Calculated properties

[DFT-r2SCAN] intermetallic HfRuRhZn in Pmmm: D(EF) = 0.45 per eV per atom